ZrTe5 [Cmcm] by r2SCAN+D4 -> mass density 5.87 g/cm3, energy relative to competing phases -25 meV/atom, N(EF) 0.02 per eV per atom [measured: density 6.102 g/cm³ (X-ray lattice constants)]
BiScO4 [I41md] by r²SCAN -> mass density 6.79 g/cm3, energy relative to competing phases 42 meV/atom, cohesive energy of the solid 5.04 eV per atom